Computed values

We ran hybrid DFT (HSE06) on the B_Sn defect in rutile SnO2 (charge -1, B relaxed off the site, like an interstitial beside a vacancy) and found that its minimum boron–oxygen separation within the combined coordination environment of B and its starting site is 1.40 Å, its k_stretch(B–O) for the O closest to B among those adjacent to it or to its initial site is 18.6 eV/Å², its length of each of the 2nd through 3rd shortest B–O contacts, counting neighbors of B and of its unrelaxed position is 1.41 Å, its B–O bond-stretching force constant k (2nd–3rd closest O among the neighbours of B and of its original site) is 17.1 eV/Å², its distance r(B–O) to the 4th–5th closest O (counting the neighbours of B and those of its starting position) is 2.89 Å and its longitudinal spring constant between boron and its 4th through 5th nearest oxygen atoms among the neighbors of its relaxed and initial positions is -1.1 eV/Å².

We ran DFT (r2SCAN) on B on Zr's site in monoclinic ZrO2 [P21/c] (charge -1, B relaxed off the site, like an interstitial beside a vacancy) and found that its minimum boron–oxygen separation within the combined coordination environment of B and its starting site is 1.37 Å, its k_stretch(B–O) for the O closest to B among those adjacent to it or to its initial site is 24.7 eV/Å², its B–O distance for the 2nd nearest O atom among the neighbors of B and of its initial site is 1.38 Å, its k_stretch(B–O) for the 2nd nearest O neighbouring B or its starting site is 21.8 eV/Å², its d(B–O) for the 3rd closest O neighboring B or its starting site is 1.40 Å and its B–O stretching force constant for the 3rd nearest O among the neighbors of B and of its initial site is 18.9 eV/Å².

When B on Be's site in wurtzite BeO [P63mc] (charge -1, B relaxed off the site) is calculated with hybrid DFT (HSE06), the length of each of the 2 shortest B–O contacts, counting neighbors of B and of its unrelaxed position is 1.52 Å, the spring constant for stretching between boron and each of the 2 closest oxygen atoms adjacent to it or to its initial position is 10.9 eV/Å², the d(B–O) for the 3rd closest O neighboring B or its starting site is 1.56 Å, the B–O stretching force constant for the 3rd nearest O among the neighbors of B and of its initial site is 6.7 eV/Å², the length of each of the 2 shortest B–Be contacts, counting neighbors of B and of its unrelaxed position is 1.86 Å and the spring constant for stretching between boron and each of the 2 closest beryllium atoms adjacent to it or to its initial position is 9.4 eV/Å².

We ran hybrid DFT (HSE06) on the B_O defect in B1 MgO (charge +3, B relaxed off the site, like an interstitial beside a vacancy) and found that its length of each of the 3 shortest B–O contacts, counting neighbors of B and of its unrelaxed position is 1.51 Å, its spring constant for stretching between boron and each of the 3 closest oxygen atoms adjacent to it or to its initial position is 9.4 eV/Å², its length of each of the 3 shortest B–Mg contacts, counting neighbors of B and of its unrelaxed position is 2.13 Å, its spring constant for stretching between boron and each of the 3 closest magnesium atoms adjacent to it or to its initial position is 8.7 eV/Å², its B–Mg distance (4th nearest Mg among the neighbors of B and of its original site) is 2.15 Å and its radial force constant for the 4th shortest B–Mg contact (counting Mg atoms neighbouring B or its unrelaxed site) is 8.5 eV/Å².

We ran DFT (r2SCAN) on the B_In defect in cubic In2O3 (C2-symmetric In site, neutral, B relaxed off the site, like an interstitial beside a vacancy) and found that its B–O distance (5th nearest O among the neighbors of B and of its original site) is 3.11 Å, its radial force constant for the 5th shortest B–O contact (counting O atoms neighbouring B or its unrelaxed site) is -0.7 eV/Å², its B–O distance (6th nearest O among the neighbors of B and of its original site) is 3.35 Å and its radial force constant for the 6th shortest B–O contact (counting O atoms neighbouring B or its unrelaxed site) is -0.7 eV/Å².

When a B-for-Zn substitution in ZnInGaO4 (indium gallium zinc oxide) [R3m, rhombohedral] (ordered structure, +1 charge state) is calculated with DFT (r2SCAN), the distance between B and its nearest O neighbour is 1.54 Å, the bond-stretching force constant k between B and its nearest O neighbor is 3.9 eV/Å², the d(B–O) for the 2nd–4th nearest O atoms is 1.55 Å, the radial force constant kr between B and each of the 2nd to 4th closest neighbouring O atoms is 2.8 eV/Å², the distance between B and its 5th closest O neighbour is 2.81 Å and the B–O stretching force constant for the 5th nearest O atom is -0.6 eV/Å².